amorphous In-Ga-Zn oxide (In:Ga:Zn = 1:1:2), O atom (bonded to 1 In, 1 Ga and 1 Zn; 2.82 Å from the defect) at an O vacancy (charge 0; the missing O was bonded to 2 Ga and 1 Zn; nearest metals Zn at 1.5 Å, Ga at 1.8 Å, Ga at 2.1 Å, Zn at 3.1 Å and Zn at 3.3 Å) by LAK on r2SCAN geometries (remark: such values missed their lab check; a learned potential made the glass; includes a lasting rearrangement of the glass) -> C_Q (e²qQ/h) of ¹⁷O 5.26 MHz
zinc-blende indium monoarsenide, W at the In position, +1 charge state with 2 unpaired e⁻ by PBEsol -> d(W–As) for the 4 closest As atoms 2.45 Å